Computed values

PBE0-D3(BJ)//ωB97X-D3(BJ) predicts that the gas-phase dissociation GaMe2(OH) → GaMe(OH) + CH3 (remark: not checked against measurements) has a D_0 of 3.07 eV.
optB88-vdW//rev-vdW-DF2 gives the reaction CH2CH2OH* → CH2CHOH* + H* on Mo(110) (remark: the same calculation in rev-vdW-DF2 missed its lab check) an activation barrier relative to the adsorbed reactant of 0.43 eV.
r2SCAN+rVV10 predicts that the reaction Ru(tmm)(CO)3 → Ru(tmm)(CO)2* + CO* (Ru(tmm)(CO)3 = tricarbonyl(trimethylenemethane)ruthenium) at a full inhibitor layer of ethanethiol (bound by EtSH → C2H5S* + ½ H2; 5.0 per nm²) on bare TiN(100) surface (cell footprint 1.78 nm²) (remark: not checked against measurements) has a ΔE_rxn (separated reactants → adsorbed products) of 1.02 eV.
B2GP-PLYP-D3(BJ)//ωB97X-D3(BJ) predicts that gaseous TaO2Br (name: bromodioxotantalum) (remark: not checked against measurements) has a VIE of 10.99 eV, an adiabatic ionization energy (AIE) of 10.54 eV, an E(neutral) − E(anion) with both at the neutral equilibrium geometry of 2.52 eV, an adiabatic electron affinity of 2.68 eV and a vertical detachment energy (VDE) of the anion of 2.85 eV.
r2SCAN-D4//ωB97X-D3(BJ) predicts that the gas-phase dissociation CoCp(C2H4) → Co(C2H4) + Cp (remark: not checked against measurements; a ground state's spin is unsure) has a D_0 of 3.98 eV.
transition-state theory on r2SCAN+rVV10 gives the reaction Si-O + H2O → Si-OH + H-O of one molecule with one Si-O bond in porous carbon-doped oxide (SiCOH) with a methyl-to-silicon ratio of 2:3 (Si27C18O45H54 supercell) (one typical bond, r = 1.62 Å, θ(Si–O–Si) = 141°, nearest neighbors of attacked Si: 3 O and 1 C, of leaving O: 2 Si) (remark: not checked against measurements; the glass is a bond-switching model; no tunnelling or back reaction) a pre-exponential factor including the ZPE term at 900 °C (log10 of the value in s⁻¹) of 11.9.
LDA gives t-ZrO2:Cd (P42/nmc) with 6.25% Cd on the cation sublattice and 3.12% charge-compensating V_O on the O sublattice (relaxed lattice parameters and positions (zero stress), one Zr30Cd2O62 SQS, no configurational averaging) (remark: not checked against measurements) a smallest pseudocubic lattice constant of 5.043 Å, an intermediate edge length of the pseudocubic cell of 5.049 Å and a longest edge of the pseudocubic cell of 5.098 Å.
HSE06 on r2SCAN geometries gives an O atom (bonded to 2 In, 1 Ga and 1 Zn at 1.89 to 2.30 Å) in amorphous multicomponent oxide with In, Ga and Zn cations in a mole ratio of 2:2:1 (sample 5, generated by quenching, no defect introduced) (remark: such values missed their lab check; a learned potential made the glass; the sign means little, as η is near 1) a ¹⁷O quadrupolar coupling constant C_Q of 2.40 MHz.